Computed values

[r²SCAN] Pb1 S2 Sn1 (space group C2/m): minimum interatomic distance = 2.915 angstrom
[optPBE-vdW] Al1 Cu1 Ni2(110) surface (space group Pmmm), 8.2 Å film: surface energy σ = 1.7 J/m2
[r²SCAN] Au3 In1 Sn1(100) surface (space group Pmmn), 5.5 Å film: mean nearest-neighbour (NN) spacing = 2.764 angstrom, extent of the slab's atomic coordinates along the surface normal = 4.086 angstrom, minimum interatomic distance = 2.718 angstrom
[SCAN] HfTeHI (space group R3m), sheet, 2 layers: reciprocal of the direction-averaged inverse hole effective mass = 0.679 m₀